First-principles data

Mo (#229) was studied in PBEsol, where its ν (Hill average) equals 0.308, its aggregate compressional wave velocity VP equals 6.540 km/s, its transverse elastic wave velocity in the polycrystal equals 3.447 km/s and its Debye temperature derived from elastic moduli equals 461.9 K. Experiment gives Mo (Im-3m) a Poisson's ratio of 0.3, a longitudinal speed of sound of 6300 m/s (typical value), a transverse speed of sound of 3.41 km/s (bcc, at 2.25 MHz) and a Debye temperature of 380 K (bcc, mean value).

The N_S defect in UPS (#129) (1 in 8) was studied in PBEsol, where its a-axis lattice constant equals 3.684 angstrom, its unit-cell parameter c equals 7.645 angstrom, its mean distance between the dopant and its 5 nearest neighbours equals 2.519 angstrom and its relative variation of the volume per atom equals -2.938 %.

Within PBEsol, the (010) face of AgCuO₂ (#14) (4.9 Å film) is found to have a specific surface energy of 1.0 J/m2.

Bi substituting for Te in Hf4S7Te (Pm) (1 in 4) was studied in rVV10, where its energy of substitution equals 1.5 eV.

Within HSE06, the (100) face of SnTe₅ (#10) (5.5 Å film) is found to have a conduction band minimum below the vacuum level of 5.4 eV.

Within SevenNet-l3i5 (machine-learned potential), the V_Zn⁰ defect (site 2 of 2) in Pt₁₂AgZn₃ (#123) (32-atom cell, from the pure elements) is found to have a defect formation energy of 2.0 eV.

The Os_Ru defect in TiRuFeAl (#216) (1 in 8) was studied in vdW-DF-cx (remark: doubtful: it includes the strain energy of another functional's geometry), where its energy of substitution equals 0.2 eV.

The (010) face of CuHgSI (#33) (8.3 Å film) was studied in PET-MAD-S 1.6 (machine-learned potential) (remark: doubtful: the cell's symmetry or starting geometry may have kept it from a lower structure), where its specific surface energy equals 0.3 J/m2.

The Sb_Ni⁰ defect (site 2 of 3) in Ca₂Ni₄InSb₃ (#115) (30-atom cell, from the pure elements) was studied in LDA (remark: doubtful: it includes the strain energy of another functional's geometry), where its defect formation energy equals 1.4 eV.

Within HSE12s+SOC, the (110) face of full-Heusler TiNi₂Sn (8.5 Å film) is found to have a computed band gap of 0.0 eV. As measured, bulk TiNi2Sn (Heusler, Fm-3m) has a band gap of 0 eV (a metal, no gap).

CuGe₂As₃ (#44) was studied in PET-OMAD-S (machine-learned potential), where its formation energy equals 0.0 eV atom⁻¹.

The (100) face of SrRhNiGa₂ (#119) (6.2 Å film) was studied in vdW-DF3-opt2, where its work function Φ equals 3.8 eV.

Within PBEsol, the (100) face of Mg₅Zr₄ (#139) (9.8 Å film) (remark: doubtful) is found to have a DOS within ~0.2 eV of EF of 0.753 states/eV per atom.

Within HSE06, Zn substituting for Ni in gamma′-Ni3Al (Pm-3m) (1 in 24) is found to have a DOS within ~0.4 eV of EF of 0.297 states/eV per atom, a spin polarisation of the electronic states near the Fermi level of -7.59 %, a total spin magnetic moment of the cell of 9.506 μB and a maximum local spin moment of 0.695 μB.

The (010) surface of V9Cu (Cmmm) (7.9 Å film) was studied in PBEsol, where its specific surface energy equals 2.6 J/m2.

Within MVS, the (110) face of Zr₂AuB₂ (#65) (12.2 Å film) is found to have a DOS within ~0.2 eV of EF of 0.460 states/eV per atom.

Within PBEsol, In2Ga2Al2PN5 (C2) is found to have a V/N of 14 Å3/atom.

Within optB88-vdW, the Pd_Li defect in NaLi₂LaP₂ (#164) (1 in 18) is found to have a computed largest energy gap near the Fermi level of 0.730 eV and a computed gap between the highest occupied and lowest unoccupied levels of 0.000 eV.

Within r2SCAN, the (101) face of Mn₃B₂ (#127) (6.4 Å film) is found to have a computed band gap of 0.0 eV.

The Zn_Cu defect (next to 1 Cu, 2 Hf and 4 Te) in Cu₂HfTe₃ (#2) (1 in 8) was studied in optPBE-vdW, where its computed gap between the highest occupied and lowest unoccupied levels equals 0.000 eV.

The (100) face of MgPt₅Ag₂ (#139) (3.9 Å film) was studied in PBEsol, where its work function Φ equals 5.0 eV.

Within r2SCAN, the Al_Cd defect (site 2 of 2) in Cd₂Zn₃Te₅ (#8) (1 in 6) is found to have an energy of substitution of 1.4 eV.

Within PBEsol, Li₄Rh₂AlGa (#115) (remark: doubtful) is found to have a k at 589 nm of 3.717.

The Cl_Se defect (site 1 of 3) in La₆BiSe₅ (#12) (1 in 15) was studied in r2SCAN, where its a-axis lattice constant equals 7.569 angstrom, its cell length b equals 13.17 angstrom, its unit-cell parameter c equals 7.597 angstrom, its mean distance between the dopant and its 6 nearest neighbours equals 3.099 angstrom and its relative variation of the volume per atom equals -0.481 %.

The (010) face of FePt₃Ni₄ (#71) (9.4 Å film) was studied in PBEsol, where its DOS within ~0.2 eV of EF equals 1.331 states/eV per atom and its maximum local spin moment equals 3.251 μB.

NaCl-type NpSe was studied in r2SCAN, where its magnetization M equals 2.2 μ_B/atom.

Within PBEsol, Zn substituting for Ga (site 4 of 4) in Ga4Al3N7 (Cm) (1 in 8) is found to have an energy of substitution of 2.6 eV.

Within r2SCAN, the (112̄0) face of Pd₂NiSn₄ (#166) (10.5 Å film) is found to have an average nearest-neighbor distance ⟨dNN⟩ of 2.609 angstrom, a slab thickness between the outermost nuclei of 8.940 angstrom and a minimum atomic pair distance r_min of 2.546 angstrom.

The V_In⁰ defect in CuInCrS₄ (#74) (28-atom cell) was studied in HISS, where its total spin magnetic moment of the cell equals 5 μB and its maximum local spin moment equals 2.813 μB.

Within PBEsol+DMFT, NbTi₂Te₆ (#12) is found to have a computed band gap of 0.0 eV.

Within rev-vdW-DF2, a 2D slab of SnTe₂ (#166) (1 layer) is found to have a DOS within ~0.2 eV of EF of 0.558 states/eV per atom.

The Zr_Ta defect in TaWCo₉Cu (#160) (1 in 4) was studied in r²SCAN+rVV10 (remark: doubtful: it includes the strain energy of another functional's geometry), where its energy of substitution equals 0.2 eV.